Calculated properties

With r2SCAN on r2SCAN+rVV10 geometries, we obtain for a surface Cu atom (bonded to 9 Cu, and to Cl of the adsorbate; level with the adsorbate-free surface's top heavy atom; one of 9 alike) beside reacted SbCl3 (split into Sb (on Cu) and 3 × Cl (on Cu)) on bare Cu(111) (coverage 1.14 per nm²) (remark: other products may be lower) a ground-state Bader charge of Cu of 0.14 e, a final-state Bader charge of Cu, including the core-hole charge of 0.64 e and an initial-state ΔBE(Cu 2p3/2) range across like atoms (max − min) of 0.11 eV.